Simulation summary

PBEsol on HSE06 geometries gives the point defect P_{N} in aluminum nitride (charge +1, spin 1/2, about C3v symmetry, nucleus: Al with 4 N at 1.88 to 1.90 Å, 3.63 Å from the atom with the most spin, mean of 6 alike) (remark: the isotropic part lacks core polarization) an isotropic ²⁷Al hyperfine coupling a of -1.89 MHz and an axial ²⁷Al hyperfine coupling b (A∥ = a + 2b) of 0.27 MHz.
HSE gives the (C_{O}–N_{O}) defect complex in corundum (alumina) (charge +1, spin 1, about C1 symmetry, nucleus: Al with 5 O at 1.84 to 2.00 Å and 1 C at 2.14 Å, 2.14 Å from the atom with the most spin) (remark: the ground state is unsure; the isotropic part lacks core polarization) an isotropic ²⁷Al hyperfine coupling a of 57.0 MHz and an axial ²⁷Al hyperfine coupling b (A∥ = a + 2b) of 6.47 MHz.